HSE06-D3(BJ)//r2SCAN+rVV10 run on clean InP(001)-2×4 with mixed dimers, neutral C atom on P's site, 2.77 nm² cell (remark: r2SCAN+rVV10 missed its lab check; a carrier lies partly on the slab's underside; includes a rearrangement of the surface; its electronic state is in doubt) finished: segregation energy from the seventh atomic layer to the top atomic layer (negative if favourable) = 0.16 eV
optB88-vdW//rev-vdW-DF2 run on CCCHCO* on W(110) (remark: the same calculation in rev-vdW-DF2 missed its lab check) finished: reaction energy to form it from the gases CH4, H2O and H2 = 3.17 eV
transition-state theory on rev-vdW-DF2//r2SCAN+rVV10 run on pristine TiN(100), bis(ethylbenzene)molybdenum adsorbed on a full inhibitor layer of pyridine (bound by pyridine → C5H4N* + ½ H2; 4.5 per nm²), less one molecule per cell,, 1.78 nm² cell, gas at 10 Pa (remark: not checked against measurements; a structure isn't fully relaxed; with estimated vibrations) finished: log10(equilibrium coverage) of the molecularly adsorbed species at 250 °C, as a fraction of sites and with reactions neglected = -9.9
LC-ωPBE-D3(BJ)/SMD//B3LYP-D4 run on Si-O bond-breaking step in the aqueous etch of Si(OSiH3)2(CH3)-OSiH3 (cluster model of an organosilicate low-k dielectric) by water aided by ethylenediamine, 3 further explicit waters, etchant at 1 mol/L, associative path (remark: this method missed its lab check) finished: ΔGRC relative to isolated reactants (T = 25 °C) = 26.6 kJ mol⁻¹, Gibbs free energy of the first transition state (Si-O bond formation and H transfer) relative to the separated reactants at 25 °C = 62.6 kJ mol⁻¹, Gibbs free energy of the intermediate (adduct) relative to the separated reactants at 25 °C = 39.8 kJ mol⁻¹, Gibbs energy of the Si–O cleavage transition state (TS2) at 25 °C measured from the reactants at infinite separation = 55.4 kJ mol⁻¹, free energy of the product complex with respect to the isolated reactants at 25 °C = 13.4 kJ mol⁻¹
HSE06-D3(BJ)//r2SCAN+rVV10 with a CCSD(T) cluster correction run on Si(111) covered with adsorbed chlorine, reaction P(SiH3)3(g) + Cl* → P(SiH3)2* + SiH3Cl(g) (exchange with a surface group; the two bonds swap partners) at a surface Si atom, 1.15 nm² cell (remark: not checked against measurements) finished: reaction barrier with respect to the adsorbed initial state = 3.08 eV, TS energy relative to isolated reactants = 2.66 eV, ΔE‡_rev (adsorbed products → TS) = 2.53 eV, maximum rise in energy from any state to a later one on the full reaction and desorption profile = 3.08 eV
PBEsol ΔSCF on r2SCAN+rVV10 geometries run on β-Si3N4(0001) termination carrying 6.0 NH2 + 6.0 NH per nm², Cl atom (in Cl3H3MoN2; bonded to Mo; one of 3 alike) of the adsorbed product of the step N-MoCl4* + N2H4 → N-MoCl3(NHNH2)* + HCl (earlier: MoCl5 binds at N-H and loses Cl as HCl), coverage 0.67 per nm² (remark: not checked against measurements; the product may have lower forms) finished: ΔBE(Cl 2p3/2) vs. Cl bonded to H in HCl(g) = -5.39 eV
DFT (r2SCAN) run on C dangling bond backed by three Si near the nitrided SiO2/4H-SiC interface on the polar faces, 1.0 Å into the 4H-SiC from interface 2, the C face, (000-1), of 4H-SiC against nitrided SiO2, Fermi level at the VBM of 4H-SiC, against H2 molecules (remark: one site in one model; not checked against measurements) finished: ΔEf (q = 0) from the H-terminated site = 1.94 eV, ΔEf (q = -1) from the H-terminated site = 3.27 eV
DFT (r2SCAN) run on aluminum (Al) in Fm-3m, no. 225, off-center substitutional S on the Al site, 108-site supercell (remark: not checked against measurements) finished: stabilization energy relative to the S interstitial (bulk reservoir for any replaced atom) = 1.25 eV